B on Ge's site with added H near the interface of GeO2 on Ge(001), 3.6 Å into the Ge from interface 1 by DFT-r2SCAN (remark: one site in one model; not checked against measurements) -> energy gained on binding H from an interstitial site 6.3 Å deep in the Ge (positive if bound), with E<sub>F</sub> at the Ge valence-band maximum 1.00 eV, E<sub>bind</sub> w.r.t. interstitial H lying 6.3 Å into the Ge (mid-gap Fermi energy in Ge, positive for exothermic binding) 1.00 eV, energy cost of moving the bound H to an interstitial site 6.3 Å into the Ge when the Fermi level lies at the Ge conduction band minimum (CBM) 0.81 eV